When B<sub>6</sub>N<sub>5</sub>As (Pmm2) is calculated with r²SCAN, the density ρ is 4.136 g/cm³, the average nearest-neighbour interatomic distance is 1.613 Å, the lattice parameter along the a axis is 2.695 Å, the b lattice parameter is 8.226 Å, the c lattice constant is 3.800 Å and the average distance from the As site to its 4 nearest neighbors is 1.917 Å.
When AgCuSn4 (P4/mmm) is calculated with MACE-MPA-0 (machine-learned potential), the average volume per atom is 25.0 A^3/atom.
We ran HSE06 on beta-MoB (remark: without LO-TO splitting) and found that its ω<sub>max</sub>(Γ) is 695 cm-1.
When NbW<sub>2</sub>Mo (F-43m) is calculated with r²SCAN, the average volume per atom is 16.2 A^3/atom.
When Ba<sub>3</sub>CoO<sub>6</sub> (C2/m) is calculated with r²SCAN, the density ρ is 5.960 g/cm³, the average nearest-neighbour interatomic distance is 2.074 Å, the lattice parameter along the a axis is 10.23 Å, the b lattice parameter is 5.938 Å, the c lattice constant is 6.243 Å and the conventional unit cell angle β is 123.6 degrees.
When MnGa<sub>2</sub> (P6/mmm) is calculated with PBEsol+DMFT, the computed E<sub>g</sub> is 0.00 eV.
We ran PBEsol on Ra<sub>2</sub>ZrSnO<sub>6</sub> (Fm-3m) ((001) biaxial strain, ε = -1%) and found that its lowest ω<sub>opt</sub>(Γ) (< 0 if imaginary) is 93.48 cm-1, its ⟨ε<sub>∞</sub>⟩ is 4.788, its n<sub>avg</sub> (long-wavelength limit, mean over directions) is 2.188 and its n<sub>e</sub> − n<sub>o</sub> is 0.000.
When SrAg2SiSTe3 (Cm) is calculated with r²SCAN+rVV10 (remark: doubtful: it relaxed to a cell whose proportions differ from the given one's by over 8%), the formation energy per atom is -0.66 eV per atom.
We ran PBEsol on CaPbTi<sub>2</sub>O<sub>6</sub> (Pmm2) (remark: doubtful) and found that its m<sub>h</sub>* (harmonic average over directions) is 1.377 m₀.
When Sc<sub>4</sub>SnN<sub>2</sub>Se (P-6m2) (lattice parameters set to Sc<sub>4</sub>SnC<sub>2</sub>Se values) is calculated with r²SCAN+SOC, the average DOS within approximately ±0.2 eV of the Fermi level is 0.384 states/eV per atom.
When TaBiO<sub>5</sub> (P4/n) is calculated with r²SCAN+D3(BJ), the average volume per atom is 13.6 A^3/atom.
We ran optB86b-vdW on HfAu<sub>4</sub>Zn<sub>3</sub> (P4/mmm) and found that its average DOS within approximately ±0.2 eV of the Fermi level is 0.415 states/eV per atom.
When Rb<sub>2</sub>HfCl<sub>2</sub>I<sub>4</sub> (C2/m) (uniaxial strain ε = +1% along [100]) is calculated with HSE06, the computed E<sub>g</sub> is 3.37 eV.
We ran PET-OMAD-S (machine-learned potential) on chalcopyrite CuBS<sub>2</sub> and found that its second-order elastic constant C<sub>44</sub> is 79.33 GPa, its highest phonon frequency at q = 0 for the cell used in the calculation is 651.2 cm-1, its ν (Hill average) is 0.278, its polycrystalline P-wave velocity is 7.027 km s⁻¹, its aggregate shear-wave velocity V<sub>S</sub> is 3.898 km s⁻¹ and its Debye temperature Θ<sub>D</sub> from the average sound velocity is 539.5 K.
We ran LDA on Zn2Ga3ScO8 (R-3m) (remark: doubtful: it includes the strain energy of another functional's geometry) and found that its formation energy per atom is -2.38 eV per atom.
When CsInS<sub>2</sub> (I4/mcm) is calculated with PET-OMAD-S (machine-learned potential), the lowest ω<sub>opt</sub>(Γ) (< 0 if imaginary) is 46.92 cm-1.
When GaAl5P5As (Cm) is calculated with r²SCAN, the average volume per atom is 20.9 A^3/atom.
When CsKAsF<sub>6</sub> (P3m1) is calculated with PBEsol, the average DOS within approximately ±0.2 eV of the Fermi level is 0.489 states/eV per atom, the Voigt–Reuss–Hill shear modulus is 7.13 GPa, the polycrystalline Young's modulus (Hill) is 17.86 GPa, the second-order elastic constant C<sub>11</sub> is 35.06 GPa, the second-order elastic constant C<sub>12</sub> is 13.64 GPa and the second-order elastic constant C<sub>13</sub> is 7.78 GPa.
When Hf<sub>2</sub>TiSeS<sub>5</sub> (Cm) is calculated with rev-vdW-DF2 (remark: doubtful: it includes the strain energy of another functional's geometry), the formation energy per atom is -1.65 eV per atom.
We ran PBEsol on KInCl<sub>2</sub> (R-3m) and found that its second-order elastic constant C<sub>44</sub> is -3.92 GPa.
We ran PET-MAD-S 1.6 (machine-learned potential) on CsNa<sub>2</sub>Bi (Pmmn) and found that its formation energy per atom is -0.51 eV per atom.
When HfNbIn (I4mm) is calculated with r²SCAN+SOC, the average DOS within approximately ±0.2 eV of the Fermi level is 1.005 states/eV per atom and the average band velocity magnitude at E<sub>F</sub> is 2.411 10⁵ m/s.
When NbWSi (Fmmm) is calculated with PBEsol, the polycrystalline P-wave velocity is 6.007 km s⁻¹, the aggregate shear-wave velocity V<sub>S</sub> is 3.257 km s⁻¹ and the Debye temperature Θ<sub>D</sub> from the average sound velocity is 438.1 K.
When Ti3MoSi2 (Fmm2) is calculated with vdW-DF3-opt1, the computed E<sub>g</sub> is 0.00 eV.